Computed values

At the HSE06 level, a Si atom (bonded to 4 C at 1.87 to 1.92 Å; 2.9 Å from the defect's centre; 3.2 Å into the 4H-SiC from the interface at the Si face (0001) of 4H-SiC) at a regular C-C bond with added O (charge 0; 0.5 Å into the 4H-SiC from the interface at the Si face (0001) of 4H-SiC) in a stack of model 4 of SiO2 on polar 4H-SiC surfaces (remark: one small model of the interface; a bond of the stack has broken; the named bond stays whole, and another breaks) shows a q_Si (IAO, ground state) of 1.04 e. According to HSE06, a Si atom (bonded to 1 O at 1.66 Å, 1 S at 2.13 Å and 2 Si at 2.29 to 2.31 Å; bonded to the added S; 0.8 Å into the Si from the Si/SiO2 interface at the channel's upper face) at a Si dangling bond (backed by two Si and one O) with added SH (charge 0; at the Si/SiO2 interface at the channel's upper face) in a stack of (001) silicon with HfO2 over an interlayer of SiO2 (remark: one small model of the interface) has a q_Si (IAO, ground state) of 0.73 e. According to HSE06, a Si atom (bonded to 3 N at 1.71 to 1.81 Å; 3.4 Å from the defect's centre; 5.7 Å into the amorphous Si3N4 from the other interface) at an N vacancy (charge 0; spin moment 1 μB; 5.8 Å into the amorphous Si3N4 from the interface) in a stack of layer of SiO2 on top of Si3N4 (remark: one small model of the interface; atoms move off their sites; a lower structure may be missing) has a q_Si (IAO, ground state) of 1.10 e. According to HSE06, a Si atom (bonded to 3 O at 1.70 to 1.91 Å; 0.0 Å from the defect's centre; 1.4 Å into the amorphous SiO2 from the interface) at a regular Si atom (as a self-trapping site) (charge -2; 1.4 Å into the amorphous SiO2 from the interface) in a stack of (001)-oriented monoclinic HfO2 on amorphous SiO2 (remark: one small model of the interface; atoms move off their sites) has a q_Si (IAO, ground state) of 0.83 e. According to HSE06, a Si atom (bonded to 1 O at 1.60 Å and 3 Si at 2.33 to 2.53 Å; bonded to the added O; 0.5 Å into the Si from the interface) at a Si dangling bond (backed by three Si) with added O (charge -1; 0.1 Å into the amorphous HfO2 from the interface) in a stack of Si(001)–HfO2 interface (remark: one small model of the interface) has a q_Si (IAO, ground state) of 0.60 e. At the HSE06 level, a Si atom (bonded to 2 O at 1.59 Å, 1 N at 1.82 Å and 1 Si at 2.37 Å; 1.3 Å from the defect's centre; 1.1 Å into the amorphous SiO2 from the interface at the N face (000-1) of GaN) at an O vacancy (charge 0; 1.3 Å into the amorphous SiO2 from the interface at the N face (000-1) of GaN) in a stack of SiO2 on the polar planes of GaN (remark: one small model of the interface) shows a q_Si (IAO, ground state) of 1.32 e. At the HSE06 level, a Si atom (bonded to 3 O at 1.61 to 1.63 Å and 1 Si at 2.32 Å; bonded to the added O; 1.3 Å into the amorphous SiO2 from the interface) at a Si dangling bond (backed by two O and one Si) with added OH (charge 0; 1.6 Å into the amorphous SiO2 from the interface) in a stack of SiO2 on Si(110) (remark: one small model of the interface) shows a q_Si (IAO, ground state) of 1.50 e. At the HSE06 level, a Si atom (bonded to 1 O at 1.64 Å, 1 N at 1.82 Å and 2 Si at 2.43 to 2.47 Å; bonded to the added N; 0.8 Å into the Si0.75Ge0.25 from the interface) at a Si dangling bond (backed by three Si, a centre of the Pb family) with N in place of the Si (charge 0; 1.2 Å into the Si0.75Ge0.25 from the interface) in a stack of SiO2 on Si0.75Ge0.25(110) biaxially strained to the Si lattice constant (remark: one small model of the interface) shows a q_Si (IAO, ground state) of 0.92 e.